crystal, space group, case, observed, functional, magnetic moment per atom [μB/atom]
cubic Ni, Fm-3m, -, saturation moment per atom 0.6 μB (fcc), DFT-PBE, 0.6
rhombohedral CdCrS₂, R3m, lattice parameters set to CdCrSe₂ values, -, DFT (r2SCAN), 1.0
Fe6GeSi, P4/mmm, +1% biaxial strain in the (001) plane, -, DFT-PBEsol, 1.5
CoNi2Pd, P3m1, on the lattice of CoNi2Cu, -, DFT (r2SCAN), 0.9